DFT results

At the DFT-r2SCAN level, the (110) surface plane of cubic La$_{3}$SiCl$_{3}$ (I4$_{1}$32, cubic) shows an adsorption energy of whole H2 in r2SCAN of -0.21 eV.
At the DFT-r2SCAN level, the (100) surface of ZnAs2 (P21/c) shows an adsorption energy of whole H2 in r2SCAN of -0.06 eV.
At the DFT-r2SCAN level, the (0001) surface plane of hexagonal Mg$_{2}$IrSn (P6$_{3}$/mmc, hexagonal) shows an adsorption energy of whole H2 in r2SCAN of -0.06 eV.
At the DFT-r2SCAN level, the (410) surface plane of orthorhombic YRh$_{4}$Ge$_{2}$ (Pnma, orthorhombic) shows an adsorption energy of whole H2 in r2SCAN of -0.47 eV.
According to DFT-r2SCAN, the (001) surface plane of tetragonal SrPd$_{4}$Si$_{4}$ (I4/m, tetragonal) has an adsorption energy of whole H2 in r2SCAN of -0.11 eV.
At the DFT-r2SCAN level, the (211) surface plane of cubic Dy$_{3}$Se$_{4}$ (I$\bar{4}$3d, cubic) shows an adsorption energy of whole H2 in r2SCAN of -0.28 eV.
According to DFT-r2SCAN, the (110) surface plane of orthorhombic BaBi$_{2}$Nb$_{2}$O$_{9}$ (Cmc2$_{1}$, orthorhombic) has an adsorption energy of whole H2 in r2SCAN of -0.08 eV.
According to DFT-r2SCAN, the (10$\bar{1}$1) surface plane of rhombohedral Sr$_{3}$V$_{2}$O$_{8}$ (R$\bar{3}$m, rhombohedral) has an adsorption energy of whole H2 in r2SCAN of -0.09 eV.
At the DFT-r2SCAN level, the (20$\bar{1}$) surface plane of monoclinic Y$_{3}$PdSi$_{3}$ (C2/m, monoclinic) shows an adsorption energy of whole H2 in r2SCAN of -0.22 eV.
According to DFT-r2SCAN, the (11$\bar{2}$3) surface plane of rhombohedral La$_{3}$O$_{3}$Se (R$\bar{3}$, rhombohedral) has an adsorption energy of whole H2 in r2SCAN of -0.07 eV.
According to DFT-r2SCAN, the (0001) surface plane of sapphire (Al$_{2}$O$_{3}$) has an adsorption energy of whole H2 in r2SCAN of -0.18 eV.
At the DFT-r2SCAN level, the (001) surface plane of tetragonal LaCoGeN (P4/nmm, tetragonal) shows an adsorption energy of whole H2 in r2SCAN of -0.11 eV.